Calculated properties

Formula  Space group  Case  Functional  Remark  Result
monoclinic hafnia  No. 14  vanadium substitutional on hafnium, charge -1, spin 1, about C1 symmetry, nucleus: O with 3 Hf at 2.12 to 2.21 Å and 1 V at 2.18 Å, 2.18 Å from the atom with the most spin  PBEsol on HSE06 geometries  -  ¹⁷O A_iso 2.73 MHz; anisotropic ¹⁷O hyperfine coupling constant b (A∥ = a + 2b) 1.27 MHz; electric quadrupole interaction constant eQV_zz/h of O-17 -1.08 MHz; integrated spin magnetization in the atom's Voronoi volume 0.018 electrons
alpha-aluminum oxide  No. 167  vanadium substitutional on aluminum, charge 0, spin 1, about C3 symmetry, nucleus: O with 3 Al at 1.84 to 1.97 Å and 1 V at 1.95 Å, 1.95 Å from the atom with the most spin, mean of 3 alike  PBEsol on HSE06 geometries  -  ¹⁷O A_iso 3.87 MHz; anisotropic ¹⁷O hyperfine coupling constant b (A∥ = a + 2b) -1.54 MHz; electric quadrupole interaction constant eQV_zz/h of O-17 1.85 MHz; integrated spin magnetization in the atom's Voronoi volume 0.038 electrons
rock-salt magnesia  -  rhodium substitutional on magnesium (RhMg), charge -1, spin 1, about Oh symmetry, nucleus: O with 5 Mg at 1.97 to 2.09 Å and 1 Rh at 2.28 Å, 2.28 Å from the atom with the most spin, mean of 6 alike  r2SCAN on HSE06 geometries  in a test radical the isotropic part was over 25% off the all-electron value  ¹⁷O A_iso -32.1 MHz; anisotropic ¹⁷O hyperfine coupling constant b (A∥ = a + 2b) -5.59 MHz
C-type yttria  -  calcium–fluorine complex (CaY–FO), charge +1, spin 1/2, on the Y site with 6 O at a mean 2.28 Å, about C1 symmetry, nucleus: O with 4 Y at 2.26 to 2.34 Å, 2.86 Å from the atom with the most spin  DD-PBE0 on HSE06 geometries  -  ¹⁷O A_iso -6.84 MHz; anisotropic ¹⁷O hyperfine coupling constant b (A∥ = a + 2b) -9.15 MHz; electric quadrupole interaction constant eQV_zz/h of O-17 -1.39 MHz; integrated spin magnetization in the atom's Voronoi volume 0.052 electrons
m-zirconium dioxide  -  calcium–fluorine complex (CaZr–FO), charge 0, spin 1/2, on the O site with 3 Zr at a mean 2.09 Å, about C1 symmetry, nucleus: O with 2 Zr at 2.06 to 2.14 Å, 1 O at 2.13 Å and 1 Ca at 2.36 Å, with the most spin  hybrid DFT (HSE06)  this charge is never the stable one  ¹⁷O A_iso -47.3 MHz; anisotropic ¹⁷O hyperfine coupling constant b (A∥ = a + 2b) -96.9 MHz; electric quadrupole interaction constant eQV_zz/h of O-17 -10.7 MHz; quadrupolar asymmetry parameter η_Q 0.24; integrated spin magnetization in the atom's Voronoi volume 0.614 electrons; s-projected spin magnetization within the atom's PAW sphere 0.010 electrons
HZO  No. 7  fluorine–strontium complex (FO–SrHf), polar orthorhombic phase, Hf and Zr in alternate (001) planes, charge 0, spin 1/2, on the O site with 2 Hf and 1 Zr at a mean 2.11 Å, about C1 symmetry, nucleus: O with 1 Hf at 2.01 Å, 1 Zr at 2.14 Å, 1 O at 2.26 Å and 1 Sr at 2.52 Å, 2.26 Å from the atom with the most spin  PBEsol on HSE06 geometries  this charge is never the stable one; the defect's images may have set the spin's place  ¹⁷O A_iso -30.6 MHz; anisotropic ¹⁷O hyperfine coupling constant b (A∥ = a + 2b) -61.4 MHz; electric quadrupole interaction constant eQV_zz/h of O-17 -6.01 MHz; integrated spin magnetization in the atom's Voronoi volume 0.403 electrons
rutile germania  No. 136  copper substitutional on germanium (CuGe), charge -2, spin 1/2, about C2h symmetry, nucleus: O with 2 Ge at 1.79 Å and 1 Cu at 2.05 Å, 2.05 Å from the atom with the most spin, mean of 2 alike  hybrid DFT (HSE06)  -  ¹⁷O A_iso -2.28 MHz; anisotropic ¹⁷O hyperfine coupling constant b (A∥ = a + 2b) -1.72 MHz; electric quadrupole interaction constant eQV_zz/h of O-17 6.97 MHz; quadrupolar asymmetry parameter η_Q 0.85; integrated spin magnetization in the atom's Voronoi volume 0.002 electrons; N_p↑ − N_p↓ in the atom's PAW sphere 0.004 electrons
α-quartz SiO2  P3221  C on O's site next to interstitial Cu, charge +2, spin 1/2, about C1 symmetry, nucleus: O with 2 Si at 1.60 to 1.61 Å, 2.67 Å from the atom with the most spin  r2SCAN on HSE06 geometries  may be spin-contaminated; in a test radical the isotropic part was over 25% off the all-electron value  ¹⁷O A_iso -25.3 MHz; anisotropic ¹⁷O hyperfine coupling constant b (A∥ = a + 2b) -5.43 MHz
rutile stannic oxide  -  carbon substitutional on oxygen (CO), charge +3, spin 1/2, about C1 symmetry, nucleus: O with 3 Sn at 2.03 to 2.12 Å, 2.75 Å from the atom with the most spin  r2SCAN on HSE06 geometries  this charge is never the stable one; a lower, rearranged state exists; in a test radical the isotropic part was over 25% off the all-electron value  ¹⁷O A_iso -27.3 MHz; anisotropic ¹⁷O hyperfine coupling constant b (A∥ = a + 2b) -9.78 MHz
hexagonal lanthana  No. 164  manganese substitutional on lanthanum (MnLa), charge +1, spin 3/2, about Cs symmetry, nucleus: O with 1 Mn at 1.76 Å and 3 La at 2.41 to 2.44 Å, 1.76 Å from the atom with the most spin  hybrid DFT (HSE06)  this charge is never the stable one  ¹⁷O A_iso -1.58 MHz; anisotropic ¹⁷O hyperfine coupling constant b (A∥ = a + 2b) 7.20 MHz; electric quadrupole interaction constant eQV_zz/h of O-17 -6.28 MHz; quadrupolar asymmetry parameter η_Q 0.14; integrated spin magnetization in the atom's Voronoi volume 0.004 electrons; N_p↑ − N_p↓ in the atom's PAW sphere -0.007 electrons
rutile (titania)  -  ruthenium substitutional on titanium (RuTi), charge +3, spin 1/2, about Cs symmetry, nucleus: O with 3 Ti at 1.84 to 2.01 Å, 4.6 Å from the atom with the most spin, mean of 4 alike  PBEsol on HSE06 geometries  -  ¹⁷O A_iso -1.17 MHz; anisotropic ¹⁷O hyperfine coupling constant b (A∥ = a + 2b) -0.68 MHz; electric quadrupole interaction constant eQV_zz/h of O-17 1.14 MHz; integrated spin magnetization in the atom's Voronoi volume 0.003 electrons
β-Ga2O3  C2/m  Fe on Ga's site next to Li on Ga's site, charge 0, spin 5/2, on the Ga site with 4 O at a mean 1.84 Å and the Ga site with 6 O at a mean 2.00 Å, about C1 symmetry, nucleus: O with 1 Fe at 1.73 Å, 1 Ga at 1.87 Å and 1 Li at 1.96 Å, 1.73 Å from the atom with the most spin  DD-PBE0 on HSE06 geometries  -  ¹⁷O A_iso -5.85 MHz; anisotropic ¹⁷O hyperfine coupling constant b (A∥ = a + 2b) 6.54 MHz; electric quadrupole interaction constant eQV_zz/h of O-17 -6.96 MHz; integrated spin magnetization in the atom's Voronoi volume 0.113 electrons
wurtzite zinc(II) oxide  No. 186  silver–nitrogen complex (AgZn–NO), charge 0, spin 1, about C1 symmetry, nucleus: O with 3 Zn at 1.93 to 1.94 Å and 1 Ag at 2.25 Å, 3.44 Å from the atom with the most spin  DD-PBE0 on HSE06 geometries  the ground state is unsure  ¹⁷O A_iso -6.31 MHz; anisotropic ¹⁷O hyperfine coupling constant b (A∥ = a + 2b) -4.34 MHz; electric quadrupole interaction constant eQV_zz/h of O-17 1.08 MHz; integrated spin magnetization in the atom's Voronoi volume 0.054 electrons
cubic indium(III) oxide  -  gallium–zinc complex (GaIn–ZnIn), charge 0, spin 1/2, on the In site with 6 O at a mean 2.18 Å and the In site with 6 O at a mean 2.19 Å, about C1 symmetry, nucleus: O with 4 In at 2.13 to 2.27 Å, 2.71 Å from the atom with the most spin  PBEsol on HSE06 geometries  a lower, rearranged state exists  ¹⁷O A_iso -4.40 MHz; anisotropic ¹⁷O hyperfine coupling constant b (A∥ = a + 2b) -15.9 MHz; electric quadrupole interaction constant eQV_zz/h of O-17 -1.17 MHz; integrated spin magnetization in the atom's Voronoi volume 0.097 electrons